Calculated properties

Formula; Space group; Theory; Remark; Total (electronic + ionic) dielectric constant; experiment
BaSnSi₂O₆; Cmcm; r²SCAN; -; 9.2; -
cubic CsCdCl₃; -; r²SCAN and r²SCAN+rVV10; -; 9.3; -
Na₃MoO₃N; Pmn2₁; r²SCAN; -; 5.1; -
ThTe3; P21/m; r²SCAN and r²SCAN+rVV10; -; 13.1; -
LuScO₃; P6₃cm; r²SCAN; -; 15.9; -
ullmannite-type BiIrTe; -; r²SCAN; -; 30.8; -
CrSO₄·5H₂O; P-1; r²SCAN+U+rVV10 and HSE06; -; 5.8; -
BiCu2AlSe4; I-42m; r²SCAN and r²SCAN+rVV10; -; 13.7; -
PbSc₂S₄; Pnma; r²SCAN; -; 51.9; -
cubic BaZrO₃; -; r²SCAN; -; 54.3; static permittivity = 43 (cubic perovskite)
Na₃SmBr₆; R-3; r²SCAN and r²SCAN+rVV10; -; 6.4; -
CaAg(SeO₃)₂; C2/c; r²SCAN and HSE06; -; 8.0; -
Ba2VSi2O8; P4bm; r²SCAN+U and HSE06; -; 10.6; -
ReOF4; C2/c; r²SCAN+rVV10 and HSE06; -; 4.1; -
Sb₃O₄Cl; P2/c; r²SCAN; -; 48.3; -
Al₂Te₅; C2/m; r²SCAN and r²SCAN+rVV10; -; 24.1; -
VF5; Pnma; r²SCAN and r²SCAN+rVV10; -; 11.6; -
BaMgVF₆; P-31c; r²SCAN+U and HSE06; -; 6.5; -
La₂BiCuS₅; Pnma; r²SCAN; -; 27.8; -
Tl₂Zr₃OF₁₂; R-3m; r²SCAN; -; 15.5; -
CaCu₂SiS₄; I-42m; r²SCAN; -; 9.9; -
BaCaGe; Pnma; r²SCAN; -; 29.7; -
Mg(NH3)2Br2; Pnma; r²SCAN and r²SCAN+rVV10; -; 5.4; -
BiCuMo2O8; P1; r²SCAN; -; 56.6; -
zinc-blende BeS; F-43m; r²SCAN; -; 7.1; -
RuSbAs; Pmn21; r²SCAN; -; 33.6; -
SrLa₃Mn₃CrO₁₂; R3; r²SCAN+U and HSE06; -; 32.3; -
LiNb3O8; C2/c; r²SCAN; -; 30.1; LiNb3O8 (P21/c): static permittivity = 34
Cs₂AgBiBr₆; Fm-3m; r²SCAN and r²SCAN+rVV10; has imaginary modes; 11.3; -
GeSiS₃; P2₁/c; r²SCAN and r²SCAN+rVV10; -; 10.8; -
MgMoO4; C2/c; r²SCAN and r²SCAN+rVV10; -; 10.4; MgMoO4 (C2/m): static permittivity = 7.07 (ceramic, at microwave frequency)
Zn2GeSiAs4; I-4; r²SCAN; -; 13.8; -